DFT results

At the DFT-PBEsol level, monoclinic Rh<sub>4</sub>Ni [#12] shows a density of states N(E) averaged over approximately E<sub>F</sub> ± 0.4 eV of 1.469 states/eV per atom, a spin polarization near E<sub>F</sub> of -6.97 %, a maximum phonon frequency at Γ (simulation cell) of 272.0 1/cm and a maximum site-projected spin moment of 0.483 μB.